Calculated properties

[r2SCAN meta-GGA] cubic ordered SrZr₀.₅Ti₀.₅O₃ in Fm3̄m, #225 (remark: doubtful: the cell and its end members may not have kept one structure): enthalpy of mixing ΔH_mix from the Pm3̄m end members SrTiO₃ and SrZrO₃ = 0.567 meV/atom